r²SCAN on r²SCAN+rVV10 geometries predicts that a surface O atom (bonded to Si, and to Si of the adsorbate; 0.1 Å above the adsorbate-free surface's top heavy atom) beside the adsorbed product of the step O-SiH(NMe2)2* + H → O-Si(NMe2)2* + H2 (earlier: SiH(NMe2)3 binds at O-H and loses NMe2 as HNMe2) on hydroxylated α-cristobalite SiO₂(101) (single silanols, 4.9 OH/nm²) (surface concentration Γ = 0.61 nm⁻²) (remark: the product may have lower forms) has a Bader charge on O in the ground state of -1.63 e and a Bader charge on O in the core-hole state, including the charge of the hole of -0.92 e.